Computed values

When Ge7Sn (P3m1) (+3% biaxial strain in the (0001) plane) is calculated with PET-OMAD-S (machine-learned potential), the strain energy Es is 16.33 meV per atom and the average in-plane stress (σxx + σyy)/2 (tensile > 0) is 3.377 GPa.